Simulation summary

* fluorite-type nickel disilicide(311) slab, 19.5 Å thick layer: PBEsol work function 4.93 eV [expt.: NiSi2 (Fm-3m): work function = 5.03 eV]
* Hf-Pd-Au compound HfPd₂Au₆, (100)-oriented slab, ≈12-Å-thick layer, indices in the ordered crystal's lattice basis: WC work function 4.66 eV
* Ca2Ir2Al3 [C2/m], (100) surface, 9.4 Å film: r²SCAN work function 3.41 eV
* Mg4NiO5 [C2/m], (100) surface, 4.3 Å film: PBEsol work function 4.29 eV
* Ta-Fe-Co compound Ta₂Fe₃Co, (101̄0)-oriented slab, ~12 Å thick, indexed on the ordered crystal's axes, outermost Fe replaced by Mo: HSE06 (remark: doubtful) work function 4.23 eV
* hexagonal tantalum niobium vanadium nitride (Ta₂NbVN₄) [P6̄m2], (112̄0)-oriented surface, 7.2 Å thick layer: r2SCAN+rVV10 (remark: doubtful) work function 4.31 eV
* hexagonal Sc-Fe-Co compound Sc₂FeCo₃(101̄0) slab [P6₃/mmc], 8.4 Å thick layer: r²SCAN (remark: doubtful) work function 3.28 eV
* cubic Sn-Au compound SnAu(110) slab [Pm3̄m], 12.3 Å thick layer: PBEsol work function 4.36 eV
* cubic Ti-Cr-Co compound Ti₂CrCo(110) slab [Fm3̄m], 4.2 Å thick layer: PBEsol work function 4.34 eV
* monoclinic In₄AsSb₃(010) slab [C2/m], 8.3 Å thick layer: LDA work function 4.80 eV
* orthorhombic Sr-Al-Sn compound Sr₃Al₂Sn₂(100) slab [Immm], 4.5 Å thick layer: r²SCAN work function 2.86 eV
* Rh, (0001) film, about 13 Å thick, with Ru for the outermost Rh: EV93 work function 4.51 eV
* ScIrGa [P-62m], (10-10) surface, 12.1 Å film: PBEsol work function 3.65 eV
* tetragonal Ti-V-Cr compound TiV₂Cr(110) slab [P4/mmm], 8.3 Å thick layer: mBEEF work function 4.54 eV
* Mn3C2 [R-3c], (0001) surface, 4.4 Å film: PBEsol work function 5.40 eV
* tetragonal Ag₂CaGeSi(100) slab [I4mm], 8.5 Å thick layer: r²SCAN work function 3.89 eV